First-principles data

## hexagonal Ta3Bi2S6 in No. 193
PBEsol results
density of states within about 0.4 eV of the Fermi level: 0.376 states/eV per atom

## tetragonal Ca4MgAg3 in No. 123, neutral vacant Ag site (VAg) (site 3 of 3), 32-atom cell
PBEsol results
density of states within about 0.4 eV of the Fermi level: 0.735 states/eV per atom

## orthorhombic Ta5MoIr6 in No. 38, far pair
SCAN+rVV10 results
density of states within about 0.4 eV of the Fermi level: 0.689 states/eV per atom

## Ti2InS in R3m
BLYP results
density of states within about 0.4 eV of the Fermi level: 0.794 states/eV per atom

## tetragonal Nb3Hg2 in No. 139
PBEsol results
density of states within about 0.4 eV of the Fermi level: 0.637 states/eV per atom
shear modulus (Hill average): 47.57 GPa
Young's modulus (Hill average): 127.8 GPa
Poisson's ratio (Hill average): 0.343
longitudinal speed of sound in a polycrystal: 4.056 km/s
transverse speed of sound in a polycrystal: 1.982 km/s

## orthorhombic La2ScRh4Ge3 in No. 21, Zn at the Ge position (ZnGe) (5-fold site), 1 in 9
r2SCAN results
density of states within about 0.4 eV of the Fermi level: 0.580 states/eV per atom

## rhombohedral Ta5NbN3 in No. 146, Ti at the Ta position (TiTa) (site 3 of 3), 1 in 20
r2SCAN+SOC results
density of states within about 0.4 eV of the Fermi level: 0.405 states/eV per atom

## hexagonal SrRh4Ga6 in No. 187
r2SCAN results
density of states within about 0.4 eV of the Fermi level: 0.409 states/eV per atom

## trigonal Pt2In3 in No. 164, Hf at the In position (HfIn) (11-fold site), 5.56% Hf
r2SCAN results
density of states within about 0.4 eV of the Fermi level: 0.245 states/eV per atom

## trigonal La9In3O2 in No. 164, Ge at the In position (GeIn) (site 2 of 2), 1 in 6
r2SCAN+SOC results
density of states within about 0.4 eV of the Fermi level: 0.896 states/eV per atom

## hexagonal Ta2N in No. 162, B at the N position (BN) (site 2 of 2), 1 in 9
PBEsol results
density of states within about 0.4 eV of the Fermi level: 0.316 states/eV per atom

## rhombohedral SrY2Ag2Al7 in No. 166, Cd at the Al position (CdAl) (7-fold site), 1 in 28
HSEsol results
density of states within about 0.4 eV of the Fermi level: 0.338 states/eV per atom

## rhombohedral Zr2VAl3 in No. 166, neutral Al-on-Zr antisite (Al_Zr), 24-atom cell
HSE06 results
density of states within about 0.4 eV of the Fermi level: 0.529 states/eV per atom

## güggenite (MgCu2O3), F at the O position (FO) (4-fold site), 1 in 24
r2SCAN results
density of states within about 0.4 eV of the Fermi level: 0.369 states/eV per atom

## tetragonal Ba2Ti5O9 in No. 123, neutral vacant O site (VO) (site 1 of 4), 32-atom cell
HSE06 results
density of states within about 0.4 eV of the Fermi level: 0.323 states/eV per atom

## Zr2Ni2Si3 in P21/m, Ti substituting for Zr (9-fold site), 1 in 8
PBEsol results
density of states within about 0.4 eV of the Fermi level: 0.489 states/eV per atom

## 2H-NbS2, Sr at the Nb position (SrNb), 1 in 8
rev-vdW-DF2 results
remark: doubtful: the cells may differ in a second way, such as a distortion that only some of them made, so their differences needn't come from the stated change
density of states within about 0.4 eV of the Fermi level: 0.623 states/eV per atom

## rhombohedral Pd4Ga3Ge in No. 146
r2SCAN+SOC results
density of states within about 0.4 eV of the Fermi level: 0.226 states/eV per atom

## triclinic Sc3Si5 in No. 1, neutral H interstitial defect (H_i), 32-atom cell
r2SCAN+D3(BJ) results
density of states within about 0.4 eV of the Fermi level: 0.266 states/eV per atom

## EuBi2O4Cl in P4/mmm, neutral Bi-on-Eu antisite, 32-atom cell
PBEsol results
density of states within about 0.4 eV of the Fermi level: 0.530 states/eV per atom
spin polarisation near the Fermi level: 97.92 %
net spin moment of the cell: 18 μB
largest spin moment on one atom: 6.069 μB

## Co3CuAl4 in P4/mmm, neutral Cu-on-Al antisite (8-fold site), 32-atom cell
WC results
density of states within about 0.4 eV of the Fermi level: 0.451 states/eV per atom

## hexagonal Ba4MgAg2 in No. 194
BEEF-vdW results
density of states within about 0.4 eV of the Fermi level: 0.986 states/eV per atom

## hexagonal Nb4AgSnC2 in No. 187, neutral vacant Ag site (VAg), 32-atom cell
HSE12s results
density of states within about 0.4 eV of the Fermi level: 0.456 states/eV per atom

## cubic Ti2Co6B in No. 225, Pd at the Co position (PdCo), 1 in 24
r2SCAN results
remark: doubtful
density of states within about 0.4 eV of the Fermi level: 0.381 states/eV per atom
spin polarisation near the Fermi level: -48.41 %
net spin moment of the cell: 10.72 μB
largest spin moment on one atom: 0.876 μB

## monoclinic HfMoSn3Se10 in No. 8
rVV10 results
density of states within about 0.4 eV of the Fermi level: 0.409 states/eV per atom

## rhombohedral CrGa4 in No. 166, W at the Cr position (WCr), 1 in 5
r2SCAN+rVV10 results
density of states within about 0.4 eV of the Fermi level: 0.192 states/eV per atom

## AlB2-type TaB2 in No. 191, Sb at the Ta position (SbTa), 6.25% Sb
HSE06 results
density of states within about 0.4 eV of the Fermi level: 0.276 states/eV per atom

## triclinic MoCuAl10 in No. 2, neutral B interstitial defect (B_i), 36-atom cell
HSE06 results
density of states within about 0.4 eV of the Fermi level: 0.364 states/eV per atom

## tetragonal Zr3Sb4 in No. 139
r2SCAN results
density of states within about 0.4 eV of the Fermi level: 0.471 states/eV per atom

## D022 VAl3, Zr at the Al position (Zr_Al) (site 1 of 2), 1 in 27
LAK results
remark: doubtful: the average over energy may be far from the value at the Fermi level itself, and can even change the other way
density of states within about 0.4 eV of the Fermi level: 0.276 states/eV per atom

## monoclinic TiMo3S7Se in No. 6, neutral S-on-Mo antisite (SMo) (next to 5 S and 1 Se), 24-atom cell
r2SCAN+D3(BJ) results
density of states within about 0.4 eV of the Fermi level: 0.389 states/eV per atom

## hexagonal ZrNbAlC in No. 186
MS1 results
density of states within about 0.4 eV of the Fermi level: 0.328 states/eV per atom